r2SCAN+rVV10 predicts that C18H14N2O [C2/c] has a splitting of the top two valence bands of 0.00 eV.
r2SCAN+rVV10 predicts that KNaThBr6 [P-31c] has a splitting of the top two valence bands of 0.00 eV.
r2SCAN+rVV10 gives Sn4GeS6 [Cc] a splitting of the top two valence bands of 0.13 eV.
r2SCAN+rVV10 predicts that NaTlCl2 [R-3m] has a splitting of the top two valence bands of 1.12 eV.
r2SCAN+rVV10 gives C6H13O3P [P21/m] a splitting of the top two valence bands of 0.02 eV.
r2SCAN predicts that RbAuO2 [Cmcm] has a splitting of the top two valence bands of 0.01 eV.
r2SCAN+rVV10 predicts that Yb2SI2 [R-3m] has a splitting of the top two valence bands of 0.00 eV.
r2SCAN+rVV10 gives ordered Rb0.8K0.2H [Immm] a splitting of the top two valence bands of 0.02 eV.
r2SCAN+rVV10 predicts that Sr3ThS7 [Imm2] has a splitting of the top two valence bands of 0.29 eV.
r2SCAN+rVV10 gives C6H13N15O5 [P-1] a splitting of the top two valence bands of 0.02 eV.
r2SCAN gives lithium orthovanadate [Pmn2_1] a splitting of the top two valence bands of 0.00 eV.
r2SCAN+rVV10 gives Ca2SnTe3 [Immm] a splitting of the top two valence bands of 1.04 eV.
r2SCAN+rVV10 gives C14H13N3 [P-1] a splitting of the top two valence bands of 0.03 eV.
r2SCAN+rVV10 gives Na2YGaCl6 [R3] a splitting of the top two valence bands of 1.45 eV.
r2SCAN+rVV10 predicts that LaAgSn2Te4 [P2/m] has a splitting of the top two valence bands of 0.58 eV.
r2SCAN+rVV10 predicts that Bi2PoSe2 [R3m] has a splitting of the top two valence bands of 0.48 eV.
r2SCAN predicts that NaBa3TaO6 [R-3c] has a splitting of the top two valence bands of 0.00 eV.
r2SCAN predicts that cubic double perovskite Sr2MgTeO6 has a splitting of the top two valence bands of 0.00 eV.
r2SCAN+rVV10 predicts that K2Pb2Se2S [C2/m] has a splitting of the top two valence bands of 0.73 eV.
r2SCAN gives Ra3P6O6N8 [P-3] a splitting of the top two valence bands of 0.78 eV.
r2SCAN+rVV10 gives NaLiAc2Te4 [P2/m] a splitting of the top two valence bands of 0.16 eV.
r2SCAN gives Sc3SbO7 [Cmcm] a splitting of the top two valence bands of 0.24 eV.
r2SCAN+rVV10 gives Na6MgBr6Cl2 [Fm-3m] a splitting of the top two valence bands of 0.00 eV.
r2SCAN gives BaSrY4O8 [Pmc2_1] a splitting of the top two valence bands of 0.00 eV.